Computed values

[HISS] V_O near the a-Al2O3/a-InGaZnO4 interface, 0.6 Å into the amorphous Al2O3 from interface 1, total charge +2, reaction: H in the O vacancy + H on a nearby anion → the vacancy + H2 (remark: one path at one site in one model; not checked against measurements): forward energy barrier = 1.45 eV, reverse energy barrier = 0.78 eV, reaction energy (negative = exothermic) = 0.67 eV
[one-shot HSE06 on r2SCAN+rVV10 orbitals and geometries] vacuum-separated Hf0.5Zr0.5O2 (011) slab containing 8 cation layers and constructed from the monoclinic structure (space group P21/c), alternating planes of hafnium and zirconium, uptake of 5 H2O per 38 Å² cell on each face (remark: not checked against measurements; some molecules are loosely bound and turn easily; sensitive to the arrangement of H; the k-mesh can miss a band edge): average ionization potential of the two surfaces = 6.61 eV, E_vac − E_CBM averaged over both faces = 0.99 eV, calculated VBM–CBM gap (counting any surface states) = 5.60 eV
[ωB97M-V//ωB97X-D3(BJ)] gaseous ReO(NMe2), name: (dimethylamido)oxorhenium: spin multiplicity of the lowest electronic state = 3
[optB88-vdW//PBE0-D3(BJ)] gas-phase reaction Al(EtCp)(CH3)2 → Al(EtCp)(CH3) + CH3 (remark: not checked against measurements): enthalpy change for the reaction at 298 K = 303.8 kJ mol⁻¹